First-principles data

Formula & System & Functional & Hirshfeld charge on the Mo in the product [e] \\
\hline
gas-phase addition MoO$_{2}$(acac)2 + N$_{2}$H$_{4}$ → MoO(NH$_{2}$NH)(acac)2(OH) & acac: acetylacetonate & ωB97X-D3(BJ) & 0.88 \\